At the HSE level, SrPd2Sn2 [P4/nmm, no. 129] shows a mean atomic volume of 23.3 Å³/atom.
At the BEEF-vdW level, Ir3Co4 [Immm, no. 71] (at 9 GPa) (remark: doubtful) shows a mean atomic volume of 12.1 Å³/atom.
According to SCAN+rVV10, Co2Pt2PdNi [P4mm] has a mean atomic volume of 12.8 Å³/atom.
According to HSE, Na2Cd2AsP [P-4m2, no. 115] has a calculated band gap of 0.54 eV.
At the MACE-MPA-0 (machine-learned potential) level, Gd2CoAl4Si2 [I4/mmm, no. 139] shows a K0 of 95 GPa.
At the r²SCAN level, HfFe4Al8 [I4/mmm] (at 7.5 GPa) shows a magnetization M of 0.44 μB/atom.
According to vdW-DF2, V2Ir3Zn [P4/mmm] (at 4.5 GPa) has a mean atomic volume of 14.8 Å³/atom.
According to EAM (force field), Fe2CoNi [P4/mmm, no. 123] (remark: doubtful: it relaxed to a cell whose proportions differ from the given one's by over 8%) has a lowest ω_opt(Γ) (< 0 if imaginary) of 192.1 cm^-1.
At the v2-sregTM level, FeCu2Ga [Fm-3m, no. 225] (at 6 GPa) shows a calculated band gap of 0.00 eV.
According to GGA-PBEsol, vacancy-ordered double perovskite Rb2PtCl6 [Fm-3m] (-0.5% biaxial strain in the (001) plane) has a static dielectric constant ε0 of 6.4.
At the GGA-PBEsol level, CoIrNiAl [Pmmm] shows a DOS within ~0.2 eV of EF of 1.244 states/eV per atom, a ⟨vF⟩ of 2.487 10⁵ m/s, an electron spin polarization in an energy window around EF of -25.94 %, a shear modulus (VRH average) of 88.71 GPa, a Hill-averaged Young's modulus of 234.1 GPa and a maximum local spin moment of 1.080 μB.
At the MS-B86bl level, SrCuZnAs2 [I-4m2, no. 119] shows a DOS within ~0.2 eV of EF of 0.350 states/eV per atom.